Simulation summary

crystal & symmetry & method & modulus of rigidity [GPa] & Young's modulus of elasticity [GPa] \\
\hline
ordered Ge$_{0.125}$Si$_{0.875}$O$_2$ & P3$_1$21 & r2SCAN & 41 & 92 \\
CoSn(PO$_4$)$_2$ & C2/m & r2SCAN+U & 61 & 150 \\
pyrophanite (MnTiO3) & R-3 & r2SCAN & 68 & 182 \\
HgIn$_4$P$_4$S & R3m & r2SCAN+rVV10 & 30 & 78 \\
ScMn$_4$Al$_8$ & I4/mmm & r2SCAN & 84 & 197 \\
BeB$_2$C$_2$ & Pmmn & r2SCAN+rVV10 & 164 & 389 \\
Ni3Ge2 & R-3m & r2SCAN & 74 & 192 \\
zinc-blende magnesium telluride & - & r2SCAN & 14 & 37 \\
LiMgGe & Pmmn & r2SCAN & 42 & 99 \\
CuMg$_2$AlTe$_4$ & I$\bar{4}$2m & r2SCAN & 18 & 48 \\
Ta$_4$FeGa & P4/mmm & r2SCAN & 68 & 182 \\
BaMnV2O8 & C2/c & r2SCAN+U & 33 & 84 \\
Ti2PtGa & I4/mmm & r2SCAN & 54 & 147 \\
Mg$_3$Rh$_4$B$_2$ & Cmmm & r2SCAN & 68 & 174 \\
Sr$_3$Al$_2$P$_4$ & C2/c & r2SCAN & 33 & 83 \\
YAuSi & P63/mmc & r2SCAN & 52 & 134 \\